DFT results

| compound | case | theory | remark | result |
|---|---|---|---|---|
| interstitial C defect in the near-interface region of a SiO2/4H-SiC(11-20) stack | 4H-SiC side of interface 2, 0.7 Å deep, C_1Si_3 in the +2 state, C_1Si_3 in the -2 state | HISS | one site in one model; includes a wider rearrangement of the stack; the defect moves or rebonds away from this site; not converged with the cell's size; its depth differs with its charge; the same calculation in HSE06 missed its lab check | U_eff (q = +1) 1.14 eV; U_eff (q = 0) 1.75 eV |
| interstitial O atom near the interface of a HfO2 layer on Si(001) | 0.6 Å into the Si from interface 2, the lower (001) face of Si against HfO2, bonded to 2 Si at charge 0, bonded to 1 Hf + 1 Si at charge -2 | HISS | one site in one model; includes a wider rearrangement of the stack; its rebonding leaves an atom further out short of a bond; the defect moves or rebonds away from this site; its depth differs with its charge; the same calculation in HSE06 missed its lab check | U_eff (q = -1) -0.46 eV |
| a Si vacancy near the interface of SiO2 on relaxed Si0.5Ge0.5(001) | 8.9 Å into the Si0.5Ge0.5 from interface 2, at a site bonded to 2 Ge + 2 Si | r2SCAN meta-GGA | one site in one model; not converged with the cell's size; the same calculation in HSE06 missed its lab check | U_eff (q = 0) 0.30 eV; U_eff (q = -1) 0.26 eV |
| interstitial O near the orthorhombic HfO2(100)/amorphous SiO2 interface | distance to interface 1 = 1.2 Å, in a-SiO2, CN(O) = 2 at q = +2, CN(Hf) = 1 and CN(Si) = 1 at q = -2 | HSE06 hybrid DFT | one site in one model; includes a wider rearrangement of the stack; the defect moves or rebonds away from this site; its depth differs with its charge; this method missed its lab check | U_eff (q = +1) 1.02 eV; U_eff (q = 0) 0.95 eV |
| Ga_Hf near the a-HfO2/a-InGaZn4O7 interface | d = 0.4 Å from interface 2 into a-HfO2, local coordination 7 × O | r2SCAN meta-GGA | one site in one model; involves a charge at which the stack's own anions bond to each other; the same calculation in HSE06 missed its lab check | U_eff (q = 0) -0.47 eV |
| interstitial H near the interface of SiO2 on relaxed Si0.25Ge0.75(001) | 8.7 Å into the Si0.25Ge0.75 from interface 1, bonded to 1 Ge + 1 Si at charge +1, bonded to 1 Si at charge -1 | TASK | one site in one model; its depth differs with its charge; the same calculation in HSE06 missed its lab check | U_eff (q = 0) -0.27 eV |
| Ga on As's site near the interface of HfO2 on GaAs(110) | 7.3 Å into the GaAs from interface 1, the upper (110) face of GaAs against HfO2, at a site bonded to 4 Ga | HSE06 hybrid DFT | one site in one model; this method missed its lab check | U_eff (q = +1) 0.36 eV; U_eff (q = 0) 0.38 eV; U_eff (q = -1) 0.30 eV |
| fluorine interstitial near the heterointerface of an amorphous Al2O3 film on amorphous InGaZn4O7 | 0.1 Å deep in the a-Al2O3 layer measured from interface 1, with bonds to 1 Al and 1 Zn when charged +1, and to 2 Al when charged -1 | TASK | one site in one model; includes a wider rearrangement of the stack; involves a charge at which the stack's own anions bond to each other; the defect moves or rebonds away from this site; not converged with the cell's size; the same calculation in HSE06 missed its lab check | U_eff (q = 0) -0.08 eV |
| interstitial oxygen in amorphous gallium zinc oxide (Ga:Zn = 5:1) | at a site where it relaxes in charge state 0 to a peroxide ion, with O–Ga bonds of 1.94 and 2.03 Å on one O and 1.91 and 2.08 Å on the other | HSE06 hybrid DFT | a learned potential made the glass; not checked against measurements, and a related check on crystals missed; a single hole may be bound too weakly; one site in one model; a lower form of another sort isn't counted | effective Hubbard correlation energy U of the defect -1.08 eV |
| nitrogen vacancy (V_N) in the vicinity of the Al2SiO5/GaN(0001) interface | depth 0.8 Å in GaN, interface 2 = N-polar (000-1) GaN meeting Al2SiO5, 3 Ga + 1 Si nearest neighbours | HISS | one site in one model; includes a wider rearrangement of the stack; the same calculation in HSE06 missed its lab check | U_eff (q = +2) -0.09 eV; U_eff (q = +1) 2.79 eV; U_eff (q = 0) 0.24 eV; U_eff (q = -1) 0.55 eV |
| self-trapped holes (a peroxide at charge +2) in amorphous In-Ga-Zn oxide (In:Ga:Zn = 5:1:3) | on atoms within a few Å of an O site at the top of the valence band, originally bonded to Zn at 1.89 Å, In at 2.07 Å, In at 2.24 Å, In at 2.24 Å | DD-PBE0 | a learned potential made the glass; not checked against measurements, and a related check on crystals missed; a single hole may be bound too weakly; one site in one model | effective Hubbard correlation energy U of the defect -0.74 eV |
| H interstitial near the amorphous HfO2/monolayer WS2 interface | 5.6 Å inside a-HfO2 from interface 2, coordinated by 1 O (q = +1) or 3 Hf (q = -1) | HSE06+D3(BJ) | one site in one model; the H stays a proton, with its electrons on the stack's own atoms; its depth differs with its charge; this method missed its lab check | U_eff (q = 0) -3.83 eV |
| near-interfacial oxygen vacancy in the HfSiO4/Si(001) system | amorphous HfSiO4 side, 4.0 Å from Si/HfSiO4 interface 1 at the upper Si(001) face, site with 2 Hf and 1 Si as bonded neighbors | r2SCAN meta-GGA | one site in one model; includes a wider rearrangement of the stack; a nearby site is lower; a lower state of another sort isn't counted; the defect moves or rebonds away from this site; not converged with the cell's size; a lower structure may be missing; the same calculation in HSE06 missed its lab check | U_eff (q = +1) 0.36 eV |
| molecular O2 trapped interstitially in an amorphous In/Ga/Zn oxide, In:Ga:Zn = 1:1:2 | at a void-edge site hosting molecular O2 (S = 1) at q = 0, neither O coordinated to a metal | HISS | a learned potential made the glass; not checked against measurements, and a related check on crystals missed; one site in one model; includes a lasting rearrangement of the glass | effective Hubbard correlation energy U of the defect -0.18 eV |
| a Si vacancy near the interface of Al2O3 on Si(001) | 3.0 Å into the Si from interface 2, the lower (001) face of Si against Al2O3, at a site bonded to 4 Si | HISS | one site in one model; includes a wider rearrangement of the stack; a broken-symmetry spin state; the same calculation in HSE06 missed its lab check | U_eff (q = -1) 0.18 eV |
| O interstitial near the amorphous Al2O3/monolayer MoS2 interface | in a-Al2O3 2.1 Å from interface 1, nearest neighbours 1 Al + 1 O when q = +2, 2 Al + 1 H when q = -2 | HSE06+D3(BJ) | one site in one model; the defect moves or rebonds away from this site; its depth differs with its charge; this method missed its lab check | U_eff (q = 0) 1.92 eV |